- O solute at the fcc Ir Σ3 (111)[1-10] STGB (coherent twin), occupying Ir lattice sites, 1.3 solutes per nm²: DFT (r2SCAN) shortest O-Ir distance 1.98 Å, Bader charge of the O solute -0.85 e, expansion normal to the boundary, relative to the clean one -0.01 Å